Simulation summary

crystal, symmetry, system, functional, remark, result
the second intermediate in the aqueous cleavage of the Si-Si bond of SiF3-SiH3 (a cluster model of silicon) by F⁻, -, "3 further explicit waters, etchant at 1 mol/L, associative path; at this point: adduct", B3LYP-D4/C-PCM, -, Si-Si distance (bond to the leaving group) 2.376 Å; Si-O distance (new bond) 1.958 Å; angle between the new bond and the bond to the leaving group 179 degrees
N vacancy near the interface of pseudomorphic Al0.25Ga0.75N on GaN(0001), -, "6.1 Å into the Al0.25Ga0.75N from interface 1, the Ga face, (0001), of GaN against Al0.25Ga0.75N, at a site bonded to 1 Al + 3 Ga, Fermi level at the VBM of GaN, against N2 molecules", HISS, one site in one model; not checked against measurements, formation energy (charge +3) -0.44 eV; formation energy (charge +2) 0.52 eV; formation energy (charge +1) 1.43 eV; formation energy (charge 0) 5.09 eV; formation energy (charge -1) 8.93 eV
the reaction CH2CHCH* → CHCHCH* + H* on Mo(110), -, -, r²SCAN+rVV10//rev-vdW-DF2, the same calculation in rev-vdW-DF2 missed its lab check, activation barrier from the adsorbed reactant 0.40 eV
amorphous Al2O3 with 7.2 OH per nm², -, "1,2,4-triazole adsorbed, 1.11 nm² cell", r²SCAN+rVV10, not checked against measurements; includes a surface proton's move; one patch of a glass that a learned potential made; the slab has a lower form, molecular adsorption energy (negative if bound) -1.59 eV
amorphous In-Ga-Zn oxide (In:Ga:Zn = 3:1:2), -, "Zn atom (neighbours O at 1.84, 1.93 and 1.95 Å; nearest metal Zn at 2.82 Å; 2.22 Å from the defect) at an O vacancy (charge +1; the missing O was bonded to 1 In, 1 Ga and 2 Zn; nearest metals In at 1.8 Å, Zn at 2.2 Å, Zn at 2.6 Å, Ga at 3.0 Å and Ga at 3.6 Å)", LAK on r²SCAN geometries, a learned potential made the glass; this form is never the stable one in HSE06, net s spin on the atom (in its PAW sphere) 0.002 electrons; net p spin on the atom (in its PAW sphere) 0.011 electrons; net d spin on the atom (in its PAW sphere) 0.013 electrons
underdense amorphous InGaZnO4 of density 5.24 g/cm³, -, "O atom (bonded to 1 In, 1 Ga and 1 Zn; to 2 In and 1 Ga without the defect; 2.34 Å from the defect) at an O vacancy (charge +2; the missing O was bonded to 2 Ga and 2 Zn; nearest metals Zn at 1.8 Å, Zn at 2.5 Å, Ga at 2.5 Å, Ga at 2.6 Å and Zn at 3.5 Å)", LAK on r²SCAN geometries, such values missed their lab check; a learned potential made the glass; includes a lasting rearrangement of the glass, quadrupole coupling C_Q of ¹⁷O 5.46 MHz
RuAl, Pm-3m, "freestanding 0.63 nm (110) film, 3-atomic-layer slab, ordered N adsorption on the top side at a coverage of 7.9 × 10¹⁴ atoms/cm², conduction along [001] at 300 K", RPBE on rescaled r²SCAN geometries, not checked against measurements, ballistic conductance per width 6.35 G₀/nm; ballistic conductance per cross-sectional area 0.768 ×10¹⁵ S/m²; ratio to the bulk's ballistic conductance per area 0.619; ratio to the bulk's conductivity (at the same constant relaxation time) 0.362; ratio to the clean film's ballistic conductance (along the same crystal direction) 0.761
amorphous form of In2O3, -, "O atom (bonded to 4 In; 3.12 Å from the defect) at an O vacancy (charge 0; the missing O was bonded to 4 In; nearest metals In at 2.0 Å, In at 2.0 Å, In at 2.4 Å, In at 2.7 Å and In at 4.0 Å)", DFT (r2SCAN), such values missed their lab check; a learned potential made the glass; it may ionize in a larger cell, quadrupole coupling C_Q of ¹⁷O -1.49 MHz; field-gradient asymmetry η 0.23